Calculated properties

When trigonal Ag3AuI4 [P3m1] (-1.5% biaxial strain in the (0001) plane) is calculated with PBE+D3, the computed band gap is 0.93 eV.